Simulation summary

According to r²SCAN+rVV10 shifted to the HSE06 gap, C10H18O4S2 (P21/c, #14) has an energy at which direct absorption first reaches 1 per micrometre of 5.94 eV, a calculated blueshift of the absorption onset from the bandgap of 0.03 eV, an energy at which direct absorption first reaches 10 per micrometre of 6.47 eV, a direct absorption coefficient at 589 nm of 0.00 per μm and a maximum theoretical PV efficiency for a 0.5-micrometer-thick absorber (direct absorption only) of 0.0 %.